Computed values

## Co7Zr4Ge3Si3 [R3m]
optPBE-vdW results
density of states within about 0.4 eV of the Fermi level: 0.532 states/eV per atom

## InPd3 [Pmmn], mercury replacing indium, on 1 of 8 sublattice sites
HSE06 results
density of states within about 0.4 eV of the Fermi level: 0.290 states/eV per atom

## Sn3Rh5 [Cmmm], antimony replacing tin (8-fold site), on 1 of 12 sublattice sites
r2SCAN results
density of states within about 0.4 eV of the Fermi level: 0.473 states/eV per atom

## ScPbIO6 [P312], neutral Sc interstitial, 27-atom cell
TASK results
net spin moment of the cell: 1 μB
largest spin moment on one atom: 0.142 μB

## MgSr8Ba2 [P4/mmm], neutral vacant strontium site (site 2 of 3), supercell size: 33 atoms
r2SCAN results
density of states within about 0.4 eV of the Fermi level: 1.437 states/eV per atom

## (010) HCdOF surface [Pmn2_1], 11.0 Å thick layer
vdW-DF3-opt2 results
calculated smallest direct gap: 2.077 eV

## Pd12TaY3 [P4/mmm], neutral yttrium on the palladium site (site 4 of 5), supercell size: 32 atoms
r2SCAN results
largest shift of a host atom: 0.303 Å

## (100) HgCdOSe surface [Pca2_1], 10.0 Å thick layer
r2SCAN results
mean distance to the nearest neighbour: 2.277 Å
distance between the film's outermost nuclei: 8.807 Å
shortest distance between two atoms: 2.094 Å